lanthanum vanadium nickel phosphide LaVNiP2 in I-4m2, tetragonal, (100) slab, film thickness 3.8 Å | r2SCAN+rVV10 | electron affinity 3.7 eV
CrGeO4 in I41md, tetragonal, (110) slab, film thickness 4.4 Å | DFT (r2SCAN) | electron affinity 6.6 eV
tin platinum oxide SnPtO4 in Cmmm, orthorhombic, (100) slab, film thickness 13.1 Å | DFT (r2SCAN) | electron affinity 6.9 eV
In2S3 (indium sulfide) in Imm2, orthorhombic, (100) slab, film thickness 11.8 Å | HISS | electron affinity 4.3 eV
B4CO4 in I-4, tetragonal, (110) slab, film thickness 16.1 Å | DFT (r2SCAN) | electron affinity 2.4 eV
RbClF in I4/mmm, tetragonal, (001) slab, film thickness 9.2 Å | DFT-PBEsol | electron affinity 2.9 eV
CaMgP2Se6 in R3, rhombohedral, 2D sheet, 4-layer stack | r2SCAN+rVV10 | electron affinity 4.0 eV
Cu2HfS2Se in C2/m, monoclinic, (100) slab, film thickness 9.2 Å | vdW-DF3-opt2 | electron affinity 4.0 eV